At the HSE06 with independent particles, at long wavelengths level, SnGe2O6 in C2/c shows a long-wave birefringence by independent particles on HSE06's bands of 0.023 and a long-wave refractive index by independent particles on HSE06's bands of 1.73.

According to r²SCANh, SrCaLaBiO6 in P21 has a volume of 15 Å³ per atom.

According to r2SCAN, Ca3N2 in R-3c has a lattice thermal conductivity along a at 300 K by the Boltzmann equation in r2SCAN of 7.05 W/(m K), a lattice thermal conductivity along b at 300 K by the Boltzmann equation in r2SCAN of 7.05 W/(m K), a lattice thermal conductivity along c at 300 K by the Boltzmann equation in r2SCAN of 8.26 W/(m K), a free path beyond which half of the heat is carried at 300 K by the Boltzmann equation in r2SCAN of 35.7 nm, a mean lattice thermal conductivity with one isotope of each element at 300 K by the Boltzmann equation in r2SCAN of 7.54 W/(m K) and a share of the heat-carrying phonons' scattering that is by four-phonon collisions at 300 K by the Boltzmann equation in r2SCAN of 3.3 %.

According to the RPA on the volume (on r²SCAN's orbitals), Hg7In in Fm-3m has a volume by the RPA of 26.46 Å³ per atom.

At the r2SCAN level, Sc2V3O8 in C2 shows a largest atomic moment of 1.34 μB, a magnetisation of 0.00 T and a lead of parallel spins over the best other order of -9 meV per magnetic atom.

According to r²SCAN+rVV10, luzonite-type In0.75Ga0.25As in P-43m has a lattice thermal conductivity in its best direction at 300 K by the Boltzmann equation in r2SCAN of 18.07 W/(m K).

According to r2SCAN, Rh2Si in Pnma has a density of 9.86 g/cm³, an energy above competing phases of -33 meV/atom, a cohesive energy of 5.93 eV/atom and a states at Fermi level of 0.75 per eV per atom. When it is measured, the density is 9.9 g/cm³ (α-Co2Si type).

According to r²SCAN+rVV10, Ba3Mo2O9 in R-3c has a density of 6.14 g/cm³, an energy above competing phases of -5 meV/atom and a cohesive energy of 6.02 eV/atom.

According to r2SCAN, GdIrGe2 in Immm has a volume of 19 Å³ per atom.

According to r2SCAN, Rb2Li2GeO4 in P-1 has a density of 3.96 g/cm³, an energy above competing phases of -29 meV/atom and a cohesive energy of 4.20 eV/atom.

At the Meep, on r²SCAN+U with the gap of HSE06 level, Fe2O(SO4)2 in C2/m (gap: HSE06, wavelength: 276, period: 110, width: 33, height: 167) shows a wire-grid extinction ratio at 276 nm of 12.1 dB and a wire-grid transmittance at 276 nm of 62 %.

According to r²SCAN+U, LiVOF3 in P21 (remark: without scattering by spins) has a lattice thermal conductivity along a at 300 K by the Boltzmann equation in r2SCAN+U of 3.63 W/(m K), a lattice thermal conductivity along b at 300 K by the Boltzmann equation in r2SCAN+U of 3.80 W/(m K), a lattice thermal conductivity along c at 300 K by the Boltzmann equation in r2SCAN+U of 2.16 W/(m K), a lattice thermal conductivity in its best direction at 300 K by the Boltzmann equation in r2SCAN+U of 3.80 W/(m K) and a mean lattice thermal conductivity with one isotope of each element at 300 K by the Boltzmann equation in r2SCAN+U of 3.08 W/(m K).

According to r2SCAN, Ca3RhGa3 in Imm2 (spin-orbit: if heavy) has a logarithmic mean energy of the phonons that couple in r2SCAN, with any correction for spin-orbit coupling of 11.0 meV, a London penetration depth without defects in r2SCAN, with any correction for spin-orbit coupling of 64 nm, a coherence length without defects in r2SCAN, with any correction for spin-orbit coupling of 1040 nm and a product of λ and the phonons' mean square energy of 87.9 meV².

At the Boltzmann equation in r²SCAN level, SrHfP2 in R-3m shows a share of the lattice thermal conductivity that is tunnelling between modes at 300 K by the Boltzmann equation in r2SCAN of 0.92 % and a mean width of the phonons, as a share of their frequency, at 300 K by the Boltzmann equation in r2SCAN of 0.98 %.

At the r2SCAN level, GdIrSi3 in I4mm shows a shear modulus of 68 GPa and a Young's modulus of 175 GPa.

At the r2SCAN level, the ScV2Al4(110) surface in I4/mmm shows a surface energy of 1.8 J/m².

At the a learned potential, quasi-harmonic to first order, on a structure that the potential relaxed and DFT didn't level, LaAl2Ge2 in P-3m1 shows a thermal expansion along c at 300 K by a learned potential of 8.8 10⁻⁶/K.

At the r2SCAN level, Li8As2Te in Immm shows a shear modulus of 31 GPa and a Young's modulus of 71 GPa.

At the r²SCANh level, SrSc2(SeO3)4 in P-1 shows an electronic permittivity of 3.23, a lowest optical vibration at Γ of 24 cm⁻¹ and a highest vibration at Γ, with the longitudinal shift of 906 cm⁻¹.

According to r²SCAN+rVV10, thoreaulite (SnTa2O6) has a formation energy of -2.8 eV per atom.

At the PBEsol level, the ordered ScSe0.75S0.25(010) surface in Cmmm shows a surface energy of 0.6 J/m².

According to r2SCAN, Sr3Pd2Au3 in P-62m has a mean ε2 of the transitions between bands from 800 to 2500 nm of 16.9, a mean absorption of a small sphere in water from 700 to 1350 nm of 10.0 μm² per μm³ and a mean absorption of a small sphere in water from 400 to 700 nm of 24.5 μm² per μm³.

At the r²SCAN+U, with HSE06's ε∞ level, FeIn3Ti2O10 in P21 shows a largest coupling of a longitudinal thickness vibration of 0.1 %, a largest longitudinal piezoelectric voltage coefficient of 8.5 mV m/N, a largest harvesting figure e31,f²/ε of 1.1 GPa and a largest coupling of a shear thickness vibration of 0.3 %.

According to r²SCAN+rVV10, WNi8 in I4/mmm has a resistivity times mean free path of 9.5 10⁻¹⁶ Ω m², a resistivity times mean free path, along the best axis of 8.2 10⁻¹⁶ Ω m², a resistivity times mean free path, along the worst axis of 10.3 10⁻¹⁶ Ω m² and a spin polarisation of the current, negative for the minority spin of 2 %.